Simulation summary

Compound  Case  Theory  Remark  net areal density of Rh atoms added per cycle at 200 °C [atoms/nm²]
thermal Rh ALD on Rh(111) with (ethylcyclopentadienyl)(1,5-cyclooctadiene)rhodium(I) as the precursor and H2O2 as the co-reactant  doses: 10 Pa for 2 s then 100 Pa for 10 s, with 5 s purges, cod: 1,5-cyclooctadiene  a mean-field microkinetic model on optB88-vdW//rev-vdW-DF2 (worse than guessing on published processes)  this model missed its lab check; the model has no sink for the precursor's carbon, so any that stays limits growth; self-limited growth, with solid C favoured  0.28